Calculated properties

According to LDA, Pb2In2S3Po2 (P-3m1, trigonal) (+2.4% biaxial strain parallel to (0001)) has a calculated band-gap energy of 0.00 eV. According to CAM-B3LYP, MnBeSe2 (I-42d) (remark: not the ground state) has a calculated band-gap energy of 4.86 eV.